cubic In4PN3 [P-43m] | PBE+D3 | average volume per atom: 18 Å³/atom
tetragonal Sn2LaNaS6 [P4/mmm] | PBEsol | average volume per atom: 24 Å³/atom